Calculated properties

amorphous HfO2 between TiN(001) electrodes with 5.2 more O per nm², N atom (bonded to 5 Ti at 2.06 to 2.13 Å; 2.2 Å into the electrode from the electrode's outer plane) in a stack / LAK ΔSCF on r2SCAN geometries (remark: atoms' shifts narrowly missed their lab check; one small model of the interface; the stack has a lower, rebuilt form) / N 1s CEBE (zero at E_F, scale calibrated to one measured line): 396.65 eV / relative N 1s binding energy (mean line inside the electrode set to zero): -0.59 eV
adsorbate-free β-Si3N4(0001), surface N atom (bonded to 3 Si; 1.7 Å below the surface's top heavy atom; N-Si 1.70 to 1.75 Å; one of 9 alike) / HSE06 ΔSCF on r2SCAN+rVV10 geometries (remark: its lab check passed, but had no case like this; the surface is metastable, as it has a lower form) / nitrogen 1s ionisation energy referred to the vacuum level and calibrated against one measured line: 403.02 eV
hydroxylated wz-ZnO(0001) (5.6 μ-OH nm⁻²), N atom (in C6H18N3Zr; bonded to 2 C and Zr) of the adsorbed product of the step O-H* + Zr(NMe2)4 → O-Zr(NMe2)3* + HNMe2, coverage 0.92 per nm² / r2SCAN ΔSCF on r2SCAN+rVV10 geometries (remark: its lab check passed, but had no case like this; the slab has an unscreened polarization field; the slab's own field lowers the top's lines by roughly 0.2 eV against the substrate's; the product may have lower forms) / N 1s core-electron binding energy (CEBE) from the adsorbate-free substrate's vacuum level on a scale anchored to one measured line: 401.02 eV
Si(100)-(2×1) with two H atoms per dimer, one at each end, N atom (in C2H6N; bonded to 2 C, and to Si of the surface) of the adsorbed product of the step Si-H* + HfCp(NMe2)3 → Si-NMe2* + HfH(C5H5)(NMe2)2, coverage 0.85 per nm² / r2SCAN ΔSCF on r2SCAN+rVV10 geometries (remark: the product may have lower forms) / N 1s core-electron binding energy (CEBE) from the adsorbate-free substrate's vacuum level on a scale anchored to one measured line: 402.85 eV
α-cristobalite SiO2(101) with 4.9 Q³ silanols/nm², N atom (in a molecule with no bond to the surface; bonded to 2 H and C; accepting an H bond from O, donating an H bond to O) of intact adsorbed aniline, coverage 0.61 per nm² / PBEsol ΔSCF on r2SCAN+rVV10 geometries (remark: its lab check passed, but had no case like this) / N 1s core-electron binding energy (CEBE) from the adsorbate-free substrate's vacuum level on a scale anchored to one measured line: 405.30 eV
hydroxylated m-HfO2(-111) with terminal and bridging OH coverages of 2.3 and 2.3 nm⁻², N atom (in C6H18HfN3O3; bonded to 2 C and Hf) of the adsorbed product of the step O-Hf(NMe2)3* + O3 → O-Hf(NMe2)2(NMeCH2-OOOH)* (earlier: Hf(NMe2)4 binds at O-H and loses NMe2 as HNMe2), coverage 0.76 per nm² / PBEsol ΔSCF on r2SCAN+rVV10 geometries (remark: its lab check passed, but had no case like this; the product may have lower forms) / N 1s core-electron binding energy (CEBE) from the adsorbate-free substrate's vacuum level on a scale anchored to one measured line: 402.55 eV
(2×2)-O_hcp/Ru(0001) at θ_O = 0.25, N atom (bonded to O, and to Ru of the surface) of intact adsorbed NO, coverage 0.99 per nm² / r2SCAN ΔSCF on r2SCAN+rVV10 geometries / nitrogen 1s electron binding energy below the Fermi level after calibration against a single experimental peak: 400.32 eV
amorphous InGaZnO4 with an amorphous Al2O3 overlayer, added N atom (bonded to 1 Al at 1.78 Å, 1 Ga at 1.89 Å and 1 In at 2.12 Å; 0.1 Å into the amorphous InGaZnO4 from the interface) at an O vacancy with added N (charge -1; 0.1 Å into the amorphous InGaZnO4 from the interface) in a stack / HSE06 ΔSCF (remark: atoms' shifts narrowly missed their lab check; one small model of the interface; includes a wider rearrangement of the stack) / binding energy (BE) of nitrogen 1s electrons referred to the top of the valence band of amorphous InGaZnO4, calibrated using one measured line: 393.01 eV